DFT results

With PET-OMat-S (machine-learned potential), we obtain for MgPd2Ag3 in P6/mmm an isotropic shear modulus μ (Hill approximation) of 36.76 GPa, a Hill-averaged Young's modulus of 97.02 GPa, a C11 of 134.8 GPa, a C12 of 72.11 GPa, a C13 of 53.55 GPa and a C33 of 180.7 GPa. Calculations on Y2Au3Zn in R-3m with MACE-MPA-0 (machine-learned potential) yield an isotropic shear modulus μ (Hill approximation) of 25.35 GPa, a Hill-averaged Young's modulus of 68.60 GPa, a C11 of 114.6 GPa, a C12 of 61.00 GPa, a C13 of 54.93 GPa and a C33 of 128.7 GPa. Calculations on RhIr7 in Fm-3m with PET-OMat-S (machine-learned potential) yield an isotropic shear modulus μ (Hill approximation) of 203.5 GPa, a Hill-averaged Young's modulus of 504.7 GPa, a C11 of 536.8 GPa, a C12 of 216.7 GPa, a C44 of 239.0 GPa and a Hill-averaged Poisson ratio of 0.240. Calculations on In2AlPTe3 in Cm with DFT-PBEsol yield an isotropic shear modulus μ (Hill approximation) of 19.92 GPa, a Hill-averaged Young's modulus of 50.83 GPa, a Hill-averaged Poisson ratio of 0.276, a longitudinal wave speed c_L in a polycrystal of 3.490 km/s, a transverse sound velocity v_t of the polycrystalline aggregate of 1.942 km/s and a Debye temperature derived from elastic moduli of 207.0 K. Calculations on Ca6GeO8 in Fm-3m with rigid-ion Morse (force field) yield an isotropic shear modulus μ (Hill approximation) of 66.92 GPa, a Hill-averaged Young's modulus of 167.8 GPa, a C11 of 226.9 GPa, a C12 of 56.65 GPa, a C44 of 56.95 GPa and a Hill-averaged Poisson ratio of 0.253. Calculations on BaZrAs2O8 in C2/m with DFT-PBEsol yield an isotropic shear modulus μ (Hill approximation) of 30.59 GPa, a Hill-averaged Young's modulus of 76.07 GPa, a Hill-averaged Poisson ratio of 0.243, a longitudinal wave speed c_L in a polycrystal of 4.533 km/s and a transverse sound velocity v_t of the polycrystalline aggregate of 2.640 km/s. With PET-OMat-S+D3(BJ) (machine-learned potential), we obtain for ordered BiClI1.5Br0.5 in P1 an isotropic shear modulus μ (Hill approximation) of 4.85 GPa, a Hill-averaged Young's modulus of 12.47 GPa and a Hill-averaged Poisson ratio of 0.284. Calculations on Sn4AsSbBr2 in P2/m with DFT-PBEsol yield an isotropic shear modulus μ (Hill approximation) of 19.53 GPa, a Hill-averaged Young's modulus of 50.68 GPa, a Hill-averaged Poisson ratio of 0.297, a longitudinal wave speed c_L in a polycrystal of 3.375 km/s, a transverse sound velocity v_t of the polycrystalline aggregate of 1.812 km/s and a Debye temperature derived from elastic moduli of 196.1 K. Calculations on Fe2NiPd in Cmmm with PET-OMat-S (machine-learned potential) yield an isotropic shear modulus μ (Hill approximation) of 83.35 GPa, a Hill-averaged Young's modulus of 213.1 GPa, a Hill-averaged Poisson ratio of 0.279, a longitudinal wave speed c_L in a polycrystal of 5.453 km/s, a transverse sound velocity v_t of the polycrystalline aggregate of 3.022 km/s and a Debye temperature derived from elastic moduli of 430.8 K. Calculations on ordered Sn0.2Ge0.1Si0.7 in R3m with MACE-MPA-0 (machine-learned potential) yield an isotropic shear modulus μ (Hill approximation) of 33.67 GPa, a Hill-averaged Young's modulus of 87.88 GPa, a C11 of 120.9 GPa, a C12 of 51.01 GPa, a C13 of 47.06 GPa and a C33 of 145.0 GPa. Calculations on V2Ir3Mg in P4/mmm with SevenNet-l3i5 (machine-learned potential) yield an isotropic shear modulus μ (Hill approximation) of 78.23 GPa, a Hill-averaged Young's modulus of 208.3 GPa, a C11 of 322.5 GPa, a C12 of 130.6 GPa, a C13 of 178.2 GPa and a C33 of 237.9 GPa. With PET-MAD-S 1.6 (machine-learned potential), we obtain for MgCd2HgS4 in Pm an isotropic shear modulus μ (Hill approximation) of 15.88 GPa, a Hill-averaged Young's modulus of 43.70 GPa, a Hill-averaged Poisson ratio of 0.376, a longitudinal wave speed c_L in a polycrystal of 4.067 km/s, a transverse sound velocity v_t of the polycrystalline aggregate of 1.814 km/s and a Debye temperature derived from elastic moduli of 208.8 K. Calculations on HgSnN2 in I-42d with PBEsol+SOC yield an isotropic shear modulus μ (Hill approximation) of 40.52 GPa, a Hill-averaged Young's modulus of 109.9 GPa, a C11 of 158.3 GPa, a C12 of 114.6 GPa, a C13 of 111.4 GPa and a C33 of 157.8 GPa. With PET-MAD-S 1.6+D3(BJ) (machine-learned potential), we obtain for ZnAl2SnN4 in Pm an isotropic shear modulus μ (Hill approximation) of 93.98 GPa, a Hill-averaged Young's modulus of 240.1 GPa, a Hill-averaged Poisson ratio of 0.278, a longitudinal wave speed c_L in a polycrystal of 7.677 km/s, a transverse sound velocity v_t of the polycrystalline aggregate of 4.260 km/s and a Debye temperature derived from elastic moduli of 620.7 K. With PET-OMAD-S+D3(BJ) (machine-learned potential), we obtain for Ca3S2Te in P-3m1 an isotropic shear modulus μ (Hill approximation) of 37.19 GPa, a Hill-averaged Young's modulus of 91.64 GPa, a C11 of 104.0 GPa, a C12 of 27.65 GPa, a C13 of 39.89 GPa and a C33 of 90.17 GPa. Calculations on MgHfGa2 in P4/mmm with MACE-MPA-0 (machine-learned potential) yield an isotropic shear modulus μ (Hill approximation) of 54.55 GPa, a Hill-averaged Young's modulus of 135.9 GPa, a C11 of 141.0 GPa, a C12 of 53.20 GPa, a C13 of 66.18 GPa and a C33 of 149.8 GPa. Calculations on YRu2Sb2 in I4/mmm with PET-OMat-S (machine-learned potential) yield an isotropic shear modulus μ (Hill approximation) of 30.39 GPa, a Hill-averaged Young's modulus of 83.71 GPa, a C11 of 152.9 GPa, a C12 of 116.2 GPa, a C13 of 75.53 GPa and a C33 of 183.4 GPa. Calculations on CaLaCu2As2 in P-3m1 with PET-OMat-S (machine-learned potential) yield an isotropic shear modulus μ (Hill approximation) of 45.32 GPa, a Hill-averaged Young's modulus of 112.3 GPa, a C11 of 154.9 GPa, a C12 of 45.68 GPa, a C13 of 40.94 GPa and a C33 of 97.18 GPa. Calculations on Ra4TeSeF4 in Cmmm with PET-MAD-S 1.6 (machine-learned potential) yield an isotropic shear modulus μ (Hill approximation) of 6.49 GPa, a Hill-averaged Young's modulus of 18.15 GPa, a highest phonon frequency at q = 0 for the cell used in the calculation of 232.1 cm^-1, an alloy formation enthalpy from the I4/mmm parent compounds Ra2TeF2 and Ra2SeF2 of 8.800 meV atom⁻¹, a Hill-averaged Poisson ratio of 0.397 and a longitudinal wave speed c_L in a polycrystal of 2.380 km/s. Calculations on Pt3Cu2 in R-3m with PET-OMat-S (machine-learned potential) yield an isotropic shear modulus μ (Hill approximation) of 72.90 GPa, a Hill-averaged Young's modulus of 195.1 GPa, a C11 of 348.1 GPa, a C12 of 142.4 GPa, a C13 of 133.6 GPa and a C33 of 298.1 GPa. Calculations on digallium pentatelluride (Ga2Te5) in I4/m with PET-OMAD-S (machine-learned potential) yield an isotropic shear modulus μ (Hill approximation) of 22.65 GPa, a Hill-averaged Young's modulus of 50.87 GPa, a C11 of 52.62 GPa, a C12 of 6.30 GPa, a C13 of 5.27 GPa and a C33 of 64.23 GPa. Calculations on RbHgInBr6 in P312 with DFT-PBEsol yield an isotropic shear modulus μ (Hill approximation) of 4.10 GPa, a Hill-averaged Young's modulus of 11.13 GPa, a C11 of 26.52 GPa, a C12 of 15.80 GPa and a C13 of 9.59 GPa. With PET-OMAD-S (machine-learned potential), we obtain for ScIn4GaN6 in C2/m an isotropic shear modulus μ (Hill approximation) of 94.38 GPa, a Hill-averaged Young's modulus of 240.1 GPa, a Hill-averaged Poisson ratio of 0.272, a longitudinal wave speed c_L in a polycrystal of 6.260 km/s, a transverse sound velocity v_t of the polycrystalline aggregate of 3.505 km/s and a Debye temperature derived from elastic moduli of 509.4 K. Calculations on Rh5Sb3 in Cmmm with PET-OMat-S (machine-learned potential) yield an isotropic shear modulus μ (Hill approximation) of 27.09 GPa, a Hill-averaged Young's modulus of 76.83 GPa, a Hill-averaged Poisson ratio of 0.418, a longitudinal wave speed c_L in a polycrystal of 4.197 km/s, a transverse sound velocity v_t of the polycrystalline aggregate of 1.575 km/s and a Debye temperature derived from elastic moduli of 208.1 K.